{"formula": "layered hexagonal phase of AlN containing zinc at 8.33% and hafnium at 8.33% of the cation sites, constrained to stay flat", "case": "clamped to the wurtzite phase's (0001) plane at -2% biaxial strain, one quasi-random Al40Zn4Hf4N48 cell", "xc": "LDA", "remark": "not checked against measurements", "energy relative to the wurtzite film [meV per formula unit]": 485.0}
{"formula": "V_O with NH added near the interface of o-Hf0.5Zr0.5O2(100) on a-Al2O3", "case": "0.0 Å into the amorphous Al2O3 from interface 1", "xc": "r2SCAN", "remark": "one site in one model; a metastable level in HSE06; the passivant doesn't stay bonded at the defect; the same calculation in HSE06 missed its lab check", "E(+2/+1) − Ev, orthorhombic Hf0.5Zr0.5O2 [eV]": 1.11, "E(+1/0) − Ev, orthorhombic Hf0.5Zr0.5O2 [eV]": 1.16}